Within DFT (LDA), tetragonal CHN in #107 (remark: without LO-TO splitting) is found to have a highest zone-center phonon frequency of 2920 cm⁻¹.

Within mTASK, LuMoO4 in C2/c is found to have a density of states within about 0.4 eV of the Fermi level of 0.128 states/eV per atom, a spin polarisation near the Fermi level of 99.99 % and a largest spin moment on one atom of 0.908 μB.

hexagonal Nb₃AlN₂ in #194 (-2% (0001) biaxial strain) was studied in SCAN+rVV10, where its calculated band gap equals 0.00 eV.

monoclinic Cu₂CdSiS₂Se₂ in #5 ([100], [010] shear strain component = +2.25%) was studied in PET-OMat-S (machine-learned potential), where its energy relative to the unstrained cell equals 1.238 meV/atom and its shear stress equals 0.841 GPa.

Within DFT-PBEsol, trigonal NbWSi₂C₄ in #156 is found to have a density of states within about 0.2 eV of the Fermi level of 0.354 states/eV per atom.

Within DFT (LDA), tetragonal TaAg₅Zn₄ in #123 is found to have a density of states within about 0.2 eV of the Fermi level of 0.384 states/eV per atom.

monoclinic HfWV₂C₄ in #12 was studied in BEEF-vdW, where its density of states within about 0.2 eV of the Fermi level equals 0.449 states/eV per atom.

tetragonal Rh₃CuAl₄ in #123 was studied in DFT-PBEsol, where its volume equals 13.1 Å³ per atom.